Simulation summary

When C4H2CoN2O5S in P21 is calculated with r2SCAN+rVV10, the energy above hull is 186 meV/atom, the cohesive energy is 5.18 eV/atom and the density is 2.56 g/cm³.